Within r2SCAN ΔSCF on r2SCAN+rVV10 geometries, a surface Zn atom (bonded to 3 O, and to N of the adsorbate; 1.2 Å below the adsorbate-free surface's top heavy atom) beside the adsorbed product of the step O-H* + SnMe(NMe2)3 → O-SnMe(NMe2)2* + HNMe2 on hydroxylated wurtzite ZnO(0001) surface with 5.6 OH per nm² in bridge sites (areal coverage of 0.92 per square nanometer) (remark: its lab check passed, but had no case like this; the slab has an unscreened polarization field; the slab's own field lowers the top's lines by roughly 0.2 eV against the substrate's; its calibration, in a metal, may not carry over; the product may have lower forms) is found to have a Zn 2p3/2 binding energy (referenced to the vacuum level of the adsorbate-free surface, calibrated to one measured line) of 1024.16 eV.